DFT results

compound & space group & system & theory & result \\
\hline
tetragonal Hg2Zn2Se3Te & P-4m2, #115 & Al replacing Zn (AlZn), substitution level 1/8 & r²SCAN & lattice constant a 4.243 Å; lattice constant c 12.28 Å; mean distance from the doped site to its 4 nearest neighbours 2.444 Å; change in volume per atom 1.313 % \\
hexagonal Sc2CS & P6_3/mmc, #194 & - & r²SCAN & lattice constant a 3.448 Å; lattice constant c 11.93 Å; density 3.625 g/cm³; mean distance to the nearest neighbour 2.416 Å; shortest distance between two atoms 2.335 Å \\